DFT (PBEsol) gives In2PAs (I-42d) (+1.6% biaxial strain in the (100) plane) a cell volume per atom of 27.1 Å³ per atom.